| Compound | Symmetry | System | Method | Remark | Result |
|---|---|---|---|---|---|
| MgLa₂Sn₉ | P4/mmm | neutral tin monovacancy (V_Sn) (site 3 of 4), 24 atoms per supercell, pure elements as reference | GGA-PBEsol | doubtful | defect formation energy 1.35 eV |
| NiCuAl | Cmcm | (001) surface plane, 5.7 Å slab | r²SCAN | - | work function 4.78 eV |
| ordered Mg₀.₂Zn₀.₈Zr | P4/mmm | (101) surface plane, 13.0 Å slab | r²SCAN | - | electronic density of states near the Fermi level (within about 0.2 eV) 0.759 states/eV per atom |
| Ti5Cu3Al2 | P3m1 | neutral Al-on-Cu antisite (site 2 of 3), 40-atom cell | GGA-PBEsol | - | electronic density of states near the Fermi level (within about 0.4 eV) 0.820 states/eV per atom |
| ordered Zr₀.₅Ti₀.₅Si₀.₅Ge₀.₅ | Pm | - | PET-OMat-S (machine-learned potential) | - | softest optical mode frequency at q = 0 (negative if unstable) 119.3 cm-1 |
| Ti₂Rh | I4/mmm | lutetium incorporated on the titanium sublattice (Lu_Ti), 1 of 18 replaced | r²SCAN | - | lattice parameter a 3.070 Å; unit-cell parameter c 9.874 Å; mean distance between the dopant and its 14 nearest neighbours 2.956 Å; relative change in volume per atom 2.040 % |
| H6NC2OCl | P21/m | - | HSE06+D3(BJ) | - | computed largest Eg near the Fermi energy 5.882 eV; computed energy gap between occupied and unoccupied states 5.882 eV |
| Ta₅VC₃ | P3m1 | neutral tantalum monovacancy (v_Ta) (site 3 of 5), supercell size: 36 atoms | r2SCAN+SOC | - | electronic density of states near the Fermi level (within about 0.4 eV) 0.389 states/eV per atom |
| CaEuPBr | P2/m | - | r²SCAN | - | ΔHf -1.85 eV per atom |
| TiPdNiSn | F4̄3m | (110) surface plane, 8.8 Å slab | r2SCAN+rVV10 | - | surface energy γ 1.66 J/m2 |
| Rb2NaCrF6 | Fm-3m | Cs substituting for Rb, 1 in 6 | PBEsol+DMFT | - | largest persistent d-electron local moment in the paramagnet 2.931 Bohr magnetons; largest instantaneous d-shell magnetic moment 3.013 Bohr magnetons |
| Y2SSe2 | C2/m | - | HSE | - | average distance between S and its 4 nearest neighbours 2.752 Å |
| Ti6VSb2 | P-62m | neutral Sb vacancy, 27-atom cell, from the pure elements | HSE | doubtful: it includes the strain energy of another functional's geometry | defect formation energy 3.79 eV |
| PdNiAuIn₂ | P3m1 | neutral palladium antisite on the indium site (Pd_In) (next to 3 Au and 6 Pd), 30 atoms per supercell, pure elements as reference | HSE | doubtful: it includes the strain energy of another functional's geometry | defect formation energy 0.94 eV |
| Sc₂PdGa₃ | P6₃/mmc | (101̄0) surface plane, 4.6 Å slab | SOGGA | - | work function 3.51 eV |
| CsRb₂CrF₆ | Fm3̄m | - | LDA+U | doubtful: it includes the strain energy of another functional's geometry | mixing enthalpy with respect to Fm3̄m Rb₃CrF₆ and Fm3̄m Cs₃CrF₆ 51.70 meV atom⁻¹ |
| B2 CoFe | Pm-3m | Sc substituting for Co, 3.7% Sc | GGA-PBEsol | - | electronic density of states near the Fermi level (within about 0.4 eV) 0.833 states/eV per atom; spin polarisation near the Fermi level -61.86 %; total spin moment ms of the cell 117.4 Bohr magnetons; largest local magnetic moment (spin contribution) 2.780 Bohr magnetons |
| Mn₂FeGe₃ | Cmmm | neutral germanium monovacancy (V_Ge) (site 1 of 2), supercell size: 36 atoms | r2SCAN+rVV10 | - | electronic density of states near the Fermi level (within about 0.4 eV) 0.405 states/eV per atom; spin polarisation near the Fermi level -19.80 %; largest local magnetic moment (spin contribution) 2.774 Bohr magnetons |
| ordered Hf₀.₂₅Zr₀.₂₅Ti₁.₅Ge | Amm2 | - | rev-vdW-DF2 | doubtful: it includes the strain energy of another functional's geometry | ΔHf -0.62 eV per atom |
| BaSr2CaO4 | P4/mmm | - | rigid-ion Morse (force field) | - | isotropic shear modulus μ (Hill approximation) 39.93 GPa; modulus of elasticity (Hill average) 101.5 GPa; maximum zone-centre phonon frequency ω_max of the modelled cell 479.2 cm-1; Voigt-Reuss-Hill Poisson ratio ν_VRH 0.271; longitudinal sound velocity vl (polycrystalline) 5.031 km s⁻¹; transverse elastic wave velocity in the polycrystal 2.822 km s⁻¹ |
| LiAuS2 | C2/m | (100) surface, 16.8 Å film | HSE | doubtful: two programs disagree under PBEsol | computed direct band gap 1.953 eV |
| CsRbInBiI6 | F-43m | - | r²SCAN | - | electron band mass 0.10 m_0 |
| Sr₆CuAg₅Zn₆ | P6̄2m | - | GGA-PBEsol | - | V/N 23.3 Å³/atom |
| Bi2FeAlO6 | R-3 | Cd substituting for Fe, 1 in 4 | r²SCAN | not the ground state | lattice parameter a 5.566 Å; unit-cell parameter c 13.12 Å; mean distance between the dopant and its 6 nearest neighbours 2.252 Å; relative change in volume per atom 1.051 % |